Calculated properties

At the r2SCAN+D3(BJ) level, the (001) surface plane of Cu₃Nb₂O₈ (space group P-1, triclinic) (17.3 Å thick) (remark: not the ground state) shows an electron affinity (EA) of 6.76 eV.
According to DFT (PBEsol), the (100) surface plane of AlAsGa₃P₃ (space group Pmm2, orthorhombic) (9.7 Å thick) has an electron affinity (EA) of 4.56 eV.
According to DFT (r2SCAN), the (010) surface plane of CLiNS (space group Pnma, orthorhombic) (7.3 Å thick) (remark: doubtful: the cells may differ in a second way, such as a distortion that only some of them made, so their differences needn't come from the stated change) has an electron affinity (EA) of 1.91 eV.
At the r2SCAN+rVV10 level, the (010) surface plane of Cs₂F₄O₂W (space group C2/m, monoclinic) (12.3 Å thick) shows an electron affinity (EA) of 3.02 eV.
According to hybrid DFT (HSE06), the (010) surface plane of calcium metaniobate (space group C2/m, monoclinic) (7.6 Å thick) has an electron affinity (EA) of 2.34 eV.
At the hybrid DFT (HSE06) level, the (001) surface plane of S₃SnSr₂ (space group C2/c, monoclinic) (7.9 Å thick) shows an electron affinity (EA) of 1.29 eV.
According to hybrid DFT (HSE06), the (010) surface plane of InSe₃Y (space group P2₁/m, monoclinic) (6.2 Å thick) has an electron affinity (EA) of 3.29 eV.
According to vdW-DF-C09, a nanosheet of GeRhTe₃ has an electron affinity (EA) of 4.30 eV.
According to hybrid DFT (HSE06), the (101) surface plane of α-cristobalite germanium oxide (space group P4₁2₁2, tetragonal) (4.1 Å thick) has an electron affinity (EA) of 4.03 eV.
At the MS1 level, the (100) surface of Cu2AlBS4 (space group I-4) (7.6 Å film) shows an electron affinity (EA) of 4.14 eV.
According to PBEsol+D3, the (11-20) surface plane of Ba₂SeTe (space group R-3m, rhombohedral) (4.8 Å thick) has an electron affinity (EA) of 1.11 eV.
At the DFT (PBEsol) level, the (110) surface plane of AgSSe₂SrY (space group Cmcm, orthorhombic) (7.8 Å thick) shows an electron affinity (EA) of 3.27 eV.